Simulation summary

With DFT (PBEsol), we obtain for In2Al6P5As3 in P3m1, no. 156 a directional harmonic mean hole mass ⟨1/mh*⟩⁻¹ of 0.293 m_e. With DFT (r2SCAN), we obtain for Be2HgZn2Se5 in R3m, no. 160 (uniaxial [11-20] strain of -0.75%) a directional harmonic mean hole mass ⟨1/mh*⟩⁻¹ of 0.490 m_e, an E(ε) − E(0) of 0.315 meV per atom and an applied uniaxial stress (σ > 0 for tension) of -0.578 GPa. With MVS, we obtain for Au2CdSiS3Se in Cm a directional harmonic mean hole mass ⟨1/mh*⟩⁻¹ of 0.499 m_e and an optical transition energy (median) of 5.798 eV. Calculations on Sr2Sc2O5 in P4/mmm with mBJ yield a directional harmonic mean hole mass ⟨1/mh*⟩⁻¹ of 1.361 m_e. With DFT (PBEsol), we obtain for AgInSe2 in P4_2/m, no. 84 (remark: doubtful: it relaxed to a cell whose proportions differ from the given one's by over 8%) a directional harmonic mean hole mass ⟨1/mh*⟩⁻¹ of 0.739 m_e. Calculations on PbHgZnSe3 in P3m1, no. 156 with DFT (PBEsol) yield a directional harmonic mean hole mass ⟨1/mh*⟩⁻¹ of 0.549 m_e. Calculations on C16H4Br4N4 in P-1, no. 2 with rVV10 (remark: doubtful) yield a directional harmonic mean hole mass ⟨1/mh*⟩⁻¹ of 0.969 m_e. Calculations on Cu2HgZrS2Te2 in C2 with DFT (r2SCAN) yield a directional harmonic mean hole mass ⟨1/mh*⟩⁻¹ of 0.617 m_e. With TASK, we obtain for Mg5BeNiS8 in Immm, no. 71 a directional harmonic mean hole mass ⟨1/mh*⟩⁻¹ of 0.909 m_e. Calculations on Ir2Sn2SeS in Pc, no. 7 (biaxially strained by -2.4% in the (010) plane) with r2SCAN+rVV10+SOC yield a directional harmonic mean hole mass ⟨1/mh*⟩⁻¹ of 0.312 m_e. With r2SCAN+rVV10, we obtain for C6H2Br2N2O in P212121 (at 1 GPa) (remark: doubtful) a directional harmonic mean hole mass ⟨1/mh*⟩⁻¹ of 5.462 m_e. Calculations on N in Immm, no. 71 with DFT (LDA) (remark: doubtful: it relaxed to a cell whose proportions differ from the given one's by over 8%) yield a directional harmonic mean hole mass ⟨1/mh*⟩⁻¹ of 4.784 m_e.